{"compound": "Ca2Y2S5", "space_group": "No. 12", "method": "DFT (PBE)", "volume [Å³ per atom]": 25.6}
{"compound": "Mn2Si2O7", "space_group": "No. 8", "method": "r2SCAN+U+rVV10", "volume [Å³ per atom]": 11.0}
{"compound": "LaRhSi", "space_group": "No. 129", "method": "DFT (r2SCAN)", "volume [Å³ per atom]": 22.1}
{"compound": "Ti2NbFe3C", "space_group": "I41/amd", "method": "DFT (r2SCAN)", "volume [Å³ per atom]": 13.0}
{"compound": "MoAs4", "space_group": "No. 15", "method": "DFT (r2SCAN)", "volume [Å³ per atom]": 19.8}
{"compound": "Zr2NCl2", "space_group": "No. 164", "method": "DFT (PBE)", "volume [Å³ per atom]": 20.2}
{"compound": "Th2CCl2", "space_group": "No. 164", "method": "r2SCAN+rVV10", "volume [Å³ per atom]": 24.2}
{"compound": "Mg3WN4", "space_group": "Cmcm", "method": "DFT (PBEsol)", "volume [Å³ per atom]": 13.4}
{"compound": "Na6Be2O5", "space_group": "No. 2", "method": "DFT (PBE)", "volume [Å³ per atom]": 12.8}
{"compound": "CdCoMnSe4", "space_group": "Imma", "method": "DFT (r2SCAN)", "volume [Å³ per atom]": 21.7}
{"compound": "MgPdHg2Bi2", "space_group": "F222", "method": "DFT (PBE)", "volume [Å³ per atom]": 24.4}
{"compound": "Rb2Ni2F7", "space_group": "P4/mmm", "method": "r2SCAN+U", "volume [Å³ per atom]": 14.4}